formula  case  functional  remark  result
H-covered GaN(0001)  neutral Sb atom on N's site, H on three top atoms in four, 1.05 nm² cell  rev-vdW-DF2//r²SCAN+rVV10  r2SCAN+rVV10 missed its lab check; includes a rearrangement of the surface; other bonds change too  E_seg (layer 6 → layer 2), negative if favorable -5.15 eV
Cl-terminated Ge(110)  neutral Te atom on Ge's site, cell cross-section 1.36 nm² parallel to the surface  HSE06-D3(BJ)//r²SCAN+rVV10  r2SCAN+rVV10 missed its lab check; includes the strain of a crowded layer; the dopant has lost some of that site's bonds  E_seg (layer 6 → layer 2), negative if favorable -1.53 eV
H-passivated AlN(0001̄)  neutral In atom on Al's site, H-covered to 0.75 monolayer, 1.00 nm² periodic surface cell  RPBE//r²SCAN+rVV10  r2SCAN+rVV10 missed its lab check  E_seg (layer 6 → layer 2), negative if favorable -0.22 eV; segregation energy from layer 6 to layer 4, negative if favorable -0.12 eV